Formula  Space group  Case  Theory  Volume [Å³/atom]
ZnPt2Si2  #12  -  r2SCAN+SOC  16.0
Ba2Cu3S5  Cmmm  +2% biaxial strain in the (001) plane  PBEsol  23.7